First-principles data

At the r²SCAN level, Sc6CrTe2 in P-62m shows a Sc 3d contribution to N(EF) in states per eV per Sc atom of 0.77, a Cr 3d contribution to N(EF) in states per eV per Cr atom of 0.36, a Te 5s contribution to N(EF) in states per eV per Te atom of 0.006 and a Te 5p contribution to N(EF) in states per eV per Te atom of 0.053.
At the r²SCAN level, Cr3Co2Ga2 in R3m shows a Cr 3d contribution to N(EF) in states per eV per Cr atom of 0.42, a Co 3d contribution to N(EF) in states per eV per Co atom of 0.47, a Ga 4s contribution to N(EF) in states per eV per Ga atom of 0.033 and a Ga 4p contribution to N(EF) in states per eV per Ga atom of 0.10.
According to r²SCAN, ScPt5Al in P4/mmm has a Sc 3d contribution to N(EF) in states per eV per Sc atom of 0.36, a Pt 5d contribution to N(EF) in states per eV per Pt atom of 0.55 and an Al 3p contribution to N(EF) in states per eV per Al atom of 0.27.
At the r²SCAN level, RuPt8 in I4/mmm, no. 139 shows a Ru 4d contribution to N(EF) in states per eV per Ru atom of 0.91 and a Pt 5d contribution to N(EF) in states per eV per Pt atom of 0.86.
At the r²SCAN level, Pd8Bi2Sb in Immm, no. 71 shows a Pd 4d contribution to N(EF) in states per eV per Pd atom of 0.29, a Bi 6s contribution to N(EF) in states per eV per Bi atom of 0.088, a Bi 6p contribution to N(EF) in states per eV per Bi atom of 0.42, a Sb 5s contribution to N(EF) in states per eV per Sb atom of 0.10 and a Sb 5p contribution to N(EF) in states per eV per Sb atom of 0.47.
According to r2SCAN+rVV10, Ag6IrCl12 in R-3 has an Ag 4d contribution to N(EF) in states per eV per Ag atom of 0.49, an Ir 5d contribution to N(EF) in states per eV per Ir atom of 1.22 and a Cl 3p contribution to N(EF) in states per eV per Cl atom of 0.41.
At the r²SCAN level, Ag2Pd3Se6 in C2/m, no. 12 shows an Ag 4d contribution to N(EF) in states per eV per Ag atom of 0.059, a Pd 4d contribution to N(EF) in states per eV per Pd atom of 0.51 and a Se 4p contribution to N(EF) in states per eV per Se atom of 0.47.
At the r²SCAN level, ZrPd6Al5 in Cmmm, no. 65 shows a Zr 4d contribution to N(EF) in states per eV per Zr atom of 0.88, a Pd 4d contribution to N(EF) in states per eV per Pd atom of 0.19 and an Al 3p contribution to N(EF) in states per eV per Al atom of 0.28.